Simulation summary

* scheelite-type KTcO₄ in No. 88, under an applied pressure of 12 GPa: MACE-MPA-0 (machine-learned potential) frequency of the lowest Γ-point optical mode (negative values denote imaginary frequencies) 74.75 cm⁻¹
* CoNiGeSi in No. 4: PET-OMat-S (machine-learned potential) frequency of the lowest Γ-point optical mode (negative values denote imaginary frequencies) 128.5 cm⁻¹
* OsGe in P213, -0.8% biaxial strain in the (111) plane: PBEsol frequency of the lowest Γ-point optical mode (negative values denote imaginary frequencies) 95.42 cm⁻¹
* Ga2PSb in P-4m2: PET-OMAD-S (machine-learned potential) frequency of the lowest Γ-point optical mode (negative values denote imaginary frequencies) 73.30 cm⁻¹